Within PET-OMat-S (machine-learned potential), EuCu2Al3 in P6/mmm is found to have a formation energy per atom of -0.36 eV atom⁻¹.
Within HISS+SOC, C₅H₅ClIN in P2₁/m is found to have a theoretical energy band gap of 3.18 eV.
Within r2SCAN, CaMg₅Se₆ in C2/m is found to have a formation energy per atom of -1.59 eV atom⁻¹.
In experiments on AsSe (amorphous) at ambient pressure, the optical gap is 1.55 eV (298 K, glass; edge at 15% transmission, 0.178 cm thick (absorption about 8 cm-1), optical transmission). Within HSE06+D3(BJ), AsSe (arsenic monoselenide) in P2₁/c (under 2 GPa) is found to have a theoretical energy band gap of 1.46 eV.
C₁₀H₇Sb₃ in P1̄ was studied in r²SCAN+D3(BJ), where its average volume per atom equals 15.1 Å^3/atom.
Within PET-MAD-S 1.6 (machine-learned potential), AuGeSb in P2₁3 is found to have a polycrystalline longitudinal elastic wave velocity v_l of 3.769 km/s, an isotropic aggregate V_S of 1.954 km/s and a θ_D from elastic constants of 231.6 K.
Within GLLB-SC, AlGaP₂Te₄Se₄ in P1 ([100] axis strained by +1%, remaining dimensions unchanged) (remark: doubtful) is found to have a harmonic mean of the directional hole effective masses of 0.794 m0.
Within mTASK, Ga₄As₃Bi in Amm2 (Pm ordering) is found to have an electronic density of states near the Fermi level (within about 0.4 eV) of 0.020 states/eV per atom.